Simulation summary

According to r2SCAN+rVV10, a Ca-for-Mg substitution in MgSc3Ni2 [P4/mmm] (25% Ca doping) has a DOS within ~0.4 eV of E_F of 0.741 states/eV per atom. At the hybrid DFT (HSE06) level, a Sc-for-Lu substitution in LuIr3B2 [P6/mmm] (1 in every 6 substituted) shows a DOS within ~0.4 eV of E_F of 0.224 states/eV per atom. At the DFT-PBEsol level, Mg6Ir2Ag [P-3m1] shows a DOS within ~0.4 eV of E_F of 0.389 states/eV per atom. According to hybrid DFT (HSE06), a Cu-for-Ni substitution (site 2 of 3) in Sr2Ni4Ga3Sn [C222] (1 in every 12 substituted) has a DOS within ~0.4 eV of E_F of 0.406 states/eV per atom. According to DFT-PBEsol, a C-for-B substitution in CrB-type manganese monoboride (12.5% C doping) has a DOS within ~0.4 eV of E_F of 0.634 states/eV per atom, a spin polarization P close to the Fermi level of 17.07 %, a net magnetic moment of the simulation cell (spin only) of 13.04 μB and a highest spin moment of any atom of 1.672 μB. At the rev-vdW-DF2 level, neutral interstitial S in NbWMoS6 [P3m1] (36 atoms per supercell) (remark: doubtful: the cell, or its vacuum, may be too small for this result) shows a DOS within ~0.4 eV of E_F of 0.295 states/eV per atom. At the DFT-PBEsol level, CuInAl [Ima2] shows a DOS within ~0.4 eV of E_F of 0.343 states/eV per atom. According to DFT (r2SCAN), Cr4Al3 [I4/mmm] (remark: doubtful) has a DOS within ~0.4 eV of E_F of 0.344 states/eV per atom, a spin polarization P close to the Fermi level of 35.89 % and a highest spin moment of any atom of 1.974 μB.